Computed values

formula	space group	method	result
Mg2CdZnO4	Cmmm	DFT-PBEsol	average bond length from Mg to its 6 closest atoms 2.192 Å
Be3Mg3NiO8	C2/m, monoclinic	DFT-HSE06	average bond length from Mg to its 6 closest atoms 1.998 Å; average bond length from Be to its 6 closest atoms 1.946 Å